(101) face of alpha-cristobalite SiO2 carrying 4.9 hydroxyls per square nanometre as single silanols, surface O atom (bonded to H and Si, and to Hf of the adsorbate; 0.2 Å below the adsorbate-free surface's top heavy atom) beside the adsorbed product of the step In-O-H* + HfCl4 → In-O-HfCl3* + HCl (earlier: InMe3 binds at O-H and loses Me as CH4, then H2O replaces the grafted group's Me with OH, releasing CH4 (twice)), adsorbed at a surface density of 0.61 × 10¹⁴ per cm² | HSE06 ΔSCF on r2SCAN+rVV10 geometries (remark: its lab check passed, but had no case like this; the product may have lower forms) | O 1s XPS peak position on a binding-energy scale zeroed at the adsorbate-free surface's vacuum level and calibrated with one measured line: 539.62 eV | O 1s chemical shift referenced to the substrate's own O 1s line: 1.67 eV
hydroxylated monoclinic HfO2 (-111) facet with 2.3 terminal OH and 2.3 μ-OH groups per nm², surface O atom (bonded to H and Hf, and to Ru of the adsorbate; accepting an H bond from O; 0.1 Å above the adsorbate-free surface's top heavy atom) beside the adsorbed product of the step Ru(chd)(CO)3 → Ru(chd)(CO)2* + CO (chd = 1,3-cyclohexadiene), adsorbed at a surface density of 0.76 × 10¹⁴ per cm² | HSE06 ΔSCF on r2SCAN+rVV10 geometries (remark: its lab check passed, but had no case like this; the product may have lower forms) | O 1s XPS peak position on a binding-energy scale zeroed at the adsorbate-free surface's vacuum level and calibrated with one measured line: 536.29 eV | O 1s chemical shift referenced to the substrate's own O 1s line: 1.10 eV